CoPt [Pmma]
functional: DFT (PBEsol)
direction-averaged ω_p: 6.250 eV
orientationally averaged ρλ figure of merit: 6.389 10⁻¹⁶ Ω m²
Poisson's ratio (Voigt–Reuss–Hill average): 0.337
polycrystalline P-wave velocity: 4.790 km s⁻¹
shear sound speed (polycrystalline): 2.378 km s⁻¹
Debye temperature from elastic wave velocities: 338.6 K

ZrMoNiSi₂ [I-4m2]
functional: DFT (PBE)
direction-averaged ω_p: 2.873 eV
intraband plasma energy for polarisation parallel to the basal plane: 2.535 eV
ħω_p,c: 3.452 eV
orientationally averaged ρλ figure of merit: 15.21 10⁻¹⁶ Ω m²
ρ_0λ within the basal plane: 17.88 10⁻¹⁶ Ω m²
ρλ product along [001]: 11.72 10⁻¹⁶ Ω m²